Simulation summary

In₃GaTeSeS₂ [#156], SL with (m, n) = (1, 1) by r2SCAN+D3(BJ) → formation energy -0.6 eV per atom
cobalt iodide (CoI₂), nanosheet, bilayer, parallel stacking, I above subsurface I by LDA → work function φ 4.8 eV
FeNiSeTe [#187], SL with (m, n) = (2, 2) by RPBE (remark: doubtful: it includes the strain energy of another functional's geometry) → formation energy 0.0 eV per atom
gallium indium nitride (Ga₂InN₃) [#156] by PBEsol → calculated VBM–CBM gap 0.4 eV
PdPtBiSn [P-6m2], 4 + 4 superlattice by PBE → volume per atom 22 Å3/atom
PtPdTe₂SeS [#6], SL with (m, n) = (1, 1) by PBE+D3(BJ) → volume per atom 21 Å3/atom
tantalum molybdenum nitride (TaMoN₂) [#187] by PBEsol → volume per atom 10 Å3/atom
MoSTe, nanosheet, 180°-twisted bilayer, S-on-Mo stacking by optB88-vdW (remark: doubtful) → work function φ 3.6 eV